Compound  Space group  Case  Functional  Remark  Energy per atom referenced to the Cc atomic arrangement [meV/atom]
MgZn3O4  Pm  -  PET-OMat-S+D3(BJ) (machine-learned potential)  -  -0.094
Ga2AlSb3  Cm  chemically ordered, Cm  PET-MAD-S 1.6+D3(BJ) (machine-learned potential)  -  -0.689
YGaAlN3  P21  -  PET-OMAD-S (machine-learned potential)  -  0.300
TaNb2P3  C2  -  GGA-PBE  doubtful: it includes the strain energy of another functional's geometry  -0.273
Nb2AsP  Cm  -  r²SCAN  -  4.851
AlGa2N3  Imm2  -  revPBE  doubtful: it includes the strain energy of another functional's geometry  0.422